Calculated properties

Calculations on a two-dimensional (2D) nanosheet of 1T-SnSe2 in P-3m1 (layer number N = 1) with r²SCAN+D3(BJ) (remark: doubtful: it includes the strain energy of another functional's geometry) yield a formation energy per atom of -0.4 eV/atom.